Formula, System, Method, Remark, Result
an adlayer of dmpd on Ru(10-15), "1.69 nm² cell, dmpd: 2,4-dimethylpentadienyl", r2SCAN+rVV10//rev-vdW-DF2, "not checked against measurements; a forced packing, past saturation", "mean formation energy per adsorbate at 3.0 per nm², against CH4(g) and H2(g) 5.49 eV"
"Ti/C49-TiSi2(021) (atomic adlayer, Si-terminated substrate, a < c < b)", 1.36 nm² surface supercell, rev-vdW-DF2, not checked against measurements; the surface itself rearranges; lies above a mixture of thinner and denser layers in rev-vdW-DF2, "average formation energy per adsorbed species at 7.4 per square nanometre, referred to solid titanium -0.12 eV"
adsorbed atomic silicon on Si/Ti-terminated Ti5Si3(0001), 1.44 nm² surface supercell, optB88-vdW//rev-vdW-DF2, not checked against measurements; at best metastable in rev-vdW-DF2; its magnetic state may differ from rev-vdW-DF2's; the program warned about an electronic state, "mean formation energy per adsorbate at 19.4 per nm², against SiH4(g) and H2(g) -0.01 eV"
CH3O adlayer on Si-terminated MnP-type RhSi(011) (b < a < c), 1.58 nm² surface supercell, rev-vdW-DF2, "not checked against measurements; the surface itself rearranges; may be far too high, as forms that rebuild the surface were set aside", "integral formation energy per adsorbate at 10.7 nm⁻² coverage, vs. CH4(g), H2O(g) and H2(g) 0.57 eV; integral formation energy per adsorbate at 11.4 nm⁻² coverage, vs. CH4(g), H2O(g) and H2(g) 0.64 eV; integral formation energy per adsorbate at 12.0 nm⁻² coverage, vs. CH4(g), H2O(g) and H2(g) 0.88 eV"